When a surface O atom (bonded to H and Si, and to Hf of the adsorbate; donating an H bond to Cl; 0.2 Å above the adsorbate-free surface's top heavy atom) beside the adsorbed product of the step Ta-O-H* + HfCl4 → Ta-O-HfCl3* + HCl (earlier: TaCl5 binds at O-H and loses Cl as HCl, then H2O replaces the grafted group's Cl with OH, releasing HCl (four times)) on α-cristobalite SiO2(101) slab with single (Q3) silanols at a coverage of 4.9 nm⁻² (coverage 0.61 per nm²) is calculated with HSE06 ΔSCF on r²SCAN+rVV10 geometries (remark: its lab check passed, but had no case like this; the product may have lower forms), the O 1s core-level binding energy (CLBE, from the surface's pre-adsorption vacuum level, aligned to one measured peak) is 539.11 eV and the O 1s core-level shift with respect to the substrate line is 1.16 eV.
We ran PBEsol ΔSCF on r²SCAN+rVV10 geometries on a surface O atom (bonded to H, and to Si of the adsorbate; donating an H bond to O; 1.1 Å below the adsorbate-free surface's top heavy atom) beside reacted SiHCl3 (split into Cl2H2OSi (with OH from the slab, with no bond to the surface) and Cl (on Al)) on a-Al2O3 (7.2 OH/nm²) (coverage 0.90 per nm²) (remark: its lab check passed, but had no case like this; one small patch, and a learned potential made the glass; the surface is metastable, as it has a lower form; other products may be lower) and found that its O 1s core-level binding energy (CLBE, from the surface's pre-adsorption vacuum level, aligned to one measured peak) is 537.56 eV and its O 1s core-level shift with respect to the substrate line is 1.52 eV.
We ran r²SCAN ΔSCF on an O atom (bonded to 2 Si at 1.64 to 1.67 Å with an angle of 94°; 4.2 Å into the amorphous SiO2 from the electrode's outer plane) in a stack of TiN(001)/a-SiO2/TiN(001) MIM structure with 1.7 added oxygen atoms per nm² (remark: atoms' shifts narrowly missed their lab check; one small model of the interface; the oxide's binding energies are probably too high) and found that its oxygen 1s photoelectron binding energy Eb below the Fermi level, calibrated to one experimental reference line is 532.52 eV.
When a surface O atom (bonded to H and Ga, and to In of the adsorbate; donating an H bond to O; 0.2 Å below the adsorbate-free surface's top heavy atom) beside intact adsorbed InEt3 on amorphous InGaZnO4 with 6.9 OH per nm² (coverage 0.86 per nm²) is calculated with HSE06 ΔSCF on r²SCAN+rVV10 geometries (remark: its lab check passed, but had no case like this; one small patch, and a learned potential made the glass; the surface is metastable, as it has a lower form), the O 1s core-level binding energy (CLBE, from the surface's pre-adsorption vacuum level, aligned to one measured peak) is 536.56 eV and the O 1s core-level shift with respect to the substrate line is 2.02 eV.
When an O atom (bonded to 3 Al at 1.78 to 1.97 Å and 1 Ru at 2.22 Å; 2.2 Å into the amorphous Al2O3 from the electrode's outer plane) in a stack of amorphous Al2O3 between Ru(0001) electrodes is calculated with r²SCAN ΔSCF (remark: atoms' shifts narrowly missed their lab check; one small model of the interface; the stack has a lower, rebuilt form; the oxide's binding energies are probably too high), the oxygen 1s photoelectron binding energy Eb below the Fermi level, calibrated to one experimental reference line is 531.09 eV.
We ran RPBE ΔSCF on r²SCAN+rVV10 geometries on an O atom (bonded to H and C, and to Al of the surface) of intact adsorbed MeOH on bare Al(111) slab (coverage 0.91 per nm²) (remark: its lab check passed, but had no case like this) and found that its binding energy of the O 1s photoemission line (zero at the Fermi level, calibrated using one measured line) is 534.04 eV.
When an O atom (in CHO2; bonded to H and C) of reacted HCOOH (split into CHO2 (on Ru) and H (on Ru)) on bare Ru(0001) slab (coverage 0.99 per nm²) is calculated with RPBE ΔSCF on r²SCAN+rVV10 geometries (remark: other products may be lower), the binding energy of the O 1s photoemission line (zero at the Fermi level, calibrated using one measured line) is 533.19 eV.
When an O atom (in CO; bonded to C) of reacted tricarbonyl(2,3-dimethylbutadiene)ruthenium (split into C8H10O2Ru (on Mo and O) and CO (on Mo)) on Mo(110), with half a layer of O in threefold hollows (2×1) (coverage 0.89 per nm²) is calculated with PBEsol ΔSCF on r²SCAN+rVV10 geometries (remark: its lab check passed, but had no case like this; other products may be lower), the binding energy of the O 1s photoemission line (zero at the Fermi level, calibrated using one measured line) is 531.42 eV.
When an O atom (in C4CoO4; bonded to C, and to Si of the surface) of reacted Co2(CO)8 (split into 2 × C4CoO4 (on Co and Si)) on bare CoSi2(111) slab whose topmost trilayer is Si–Co–Si (coverage 0.91 per nm²) is calculated with PBEsol ΔSCF on r²SCAN+rVV10 geometries (remark: its lab check passed, but had no case like this; other products may be lower), the binding energy of the O 1s photoemission line (zero at the Fermi level, calibrated using one measured line) is 532.30 eV.
We ran r²SCAN ΔSCF on r²SCAN+rVV10 geometries on an O atom (bonded to H and C) of gaseous tert-butanol (tBuOH) (isolated molecule) and found that its O 1s XPS binding energy on the vacuum scale with single-line experimental calibration is 538.28 eV, its O 1s CLS relative to O coordinated to 2 H in an isolated H2O molecule is -1.62 eV, its O 1s CLS in the initial-state approximation, relative to O bonded to 2 H in an isolated H2O molecule is -0.33 eV and its screening term in ΔEB(O 1s) relative to O bound to 2 H in H2O(g) is -1.29 eV.
We ran r²SCAN ΔSCF on an O atom (bonded to 3 Al at 1.77 to 2.07 Å; 1.7 Å from the defect's centre; 3.1 Å into the amorphous Al2O3 from the electrode's outer plane) at an O vacancy (3.9 Å into the amorphous Al2O3 from the electrode's outer plane) in a stack of sandwich of non-crystalline Al2O3 between molybdenum (110) slabs enriched in oxygen by 6.2 atoms per nm² (remark: atoms' shifts narrowly missed their lab check; one small model of the interface; the stack has a lower, rebuilt form; includes a wider rearrangement of the stack; the oxide's binding energies are probably too high) and found that its oxygen 1s photoelectron binding energy Eb below the Fermi level, calibrated to one experimental reference line is 531.86 eV.
We ran HSE06 ΔSCF on r²SCAN+rVV10 geometries on an O atom (in CO; bonded to C) of reacted CO (inserted into a surface Si-Si bond) on H-terminated Si(100)-(2×1) (one H per dimer atom) (coverage 0.85 per nm²) (remark: other products may be lower; less sure, as electrons probably drifted into a level that the hole pulls down) and found that its O 1s core-level binding energy (CLBE, from the surface's pre-adsorption vacuum level, aligned to one measured peak) is 535.56 eV.